HfZrO₄ (HZO) [No. 7], Rh atom occupying a Hf lattice site (Rh_Hf), net spin 0 μB at charge -1 and 1 μB at charge -2 by HISS (remark: the host also self-traps holes; such barriers missed their lab check, and real ones can be far lower) -> E_b,p (classical, CC diagram, q = -2 before capture) 1.62 eV, non-radiative hole-capture barrier by Marcus theory, starting from charge state -2 0.95 eV
reaction Al(CH3CH(CH2)CH3)3* → Al(CH3CH(CH2)CH3)2* + CH3CH(CH2)CH3* on Al-terminated RuAl(100) precovered with 2.5 (Cp) per nm², 1.61 nm² cell by RPBE//rev-vdW-DF2 -> TS energy vs. gas-phase reactant 2.44 eV